harmonic transition-state theory on rev-vdW-DF2 gives the surface reaction MoOCl3(ads) + Si(ads) → MoOCl2(ads) + SiCl(ads) on Mo(110) bearing 10.7 preadsorbed Si per nm² (surface cell area 1.12 nm²) (remark: this method missed its lab check on clean surfaces' barriers; the surface itself rearranges; an adsorbed state may be short-lived; may be too fast, as any rise to the separated fragments isn't counted) a log10 of the forward rate coefficient in s⁻¹ per surface site at 200 °C, for unit coverages of the reactants of 9.1, a log10 of the forward rate coefficient in s⁻¹ per surface site at 300 °C, for unit coverages of the reactants of 9.7 and a log10 of the forward rate coefficient in s⁻¹ per surface site at 400 °C, for unit coverages of the reactants of 10.1.

harmonic transition-state theory on RPBE//rev-vdW-DF2 predicts that the reaction N2H4* → 2 NH2* on Ir(211) precovered with 1.8 CH2CHCH2 per nm² (1.09 nm² cell) has a log10(k_1/s⁻¹), forward step, T = 200 °C of 11.9, a log10(k_1/s⁻¹), forward step, T = 300 °C of 12.2, a log10(k_1/s⁻¹), forward step, T = 400 °C of 12.4 and a log10 of the reverse reaction rate per site in s⁻¹ at unit coverages and 300 °C of -11.3.

harmonic transition-state theory on r2SCAN+rVV10//rev-vdW-DF2 predicts that the decomposition of surface-bound CH3CH2I to surface-bound C2H5 and I on Ru(0001) with 2.0 coadsorbed CH2CHCHCH2 per nm² (surface cell area 1.02 nm²) (remark: the same calculation in rev-vdW-DF2 missed its lab check on clean surfaces' barriers; the barrier may be too low, as DFT didn't follow the whole path) has a log10(k_1/s⁻¹), forward step, T = 200 °C of 13.0, a log10(k_1/s⁻¹), forward step, T = 300 °C of 13.1, a log10(k_1/s⁻¹), forward step, T = 400 °C of 13.1 and a log10 of the reverse reaction rate per site in s⁻¹ at unit coverages and 300 °C of -3.5.

harmonic transition-state theory on r2SCAN+rVV10//rev-vdW-DF2 predicts that dissociation of adsorbed BH2OC(CH3)(CHC(CH3)(O)) into acac* and BH2* on Rh(111) (acac: acetylacetonate) (remark: the same calculation in rev-vdW-DF2 missed its lab check on barriers; a lower, chelated state may have been missed; the slab's lower magnetic state isn't used) has a log10(k_1/s⁻¹), forward step, T = 200 °C of 6.5, a log10(k_1/s⁻¹), forward step, T = 300 °C of 7.7 and a log10(k_1/s⁻¹), forward step, T = 400 °C of 8.5.